Simulation summary

| compound | system | functional | remark | minimum adsorbate–surface C–Ir distance [Å] | minimum adsorbate–surface O–Ir distance [Å] | C–H bond length in the adsorbate [Å] | C–O bond length in the adsorbate [Å] | O–H bond length in the adsorbate [Å] |
|---|---|---|---|---|---|---|---|---|
| CH2OH coadsorbed with acac on Ir(211) (acac preadsorbed at 1.6 nm⁻²) | 1.82 nm² cell, acac: acetylacetonate | rev-vdW-DF2 | the layer has a lower arrangement that the search missed; the search may have missed a lower arrangement of the layer | 2.06 | 2.25 | 1.10 | 1.47 | 0.99 |